First-principles data

formula	case	functional	remark	initial-state Zn 1s binding energy relative to the average for zinc in the defect-free film [eV]	change in the atom's initial-state Zn 1s binding energy on introducing the defect [eV]
InGaZnO₄ quenched into the amorphous state at 3 K ps⁻¹	Zn atom (bonded to 4 O; to 5 O without the defect; 2.32 Å from the defect) at an O vacancy (charge +2; the missing O was bonded to 1 In, 1 Ga and 2 Zn; nearest metals Zn at 2.1 Å, Zn at 2.3 Å, In at 2.5 Å, Zn at 3.0 Å and Ga at 3.1 Å)	DFT (r2SCAN)	not checked against measurements; a learned potential made the glass; includes a lasting rearrangement of the glass; without the cell's charged background, about 0.2 eV higher per unit of positive charge; with the core hole its sign may differ	0.43	0.49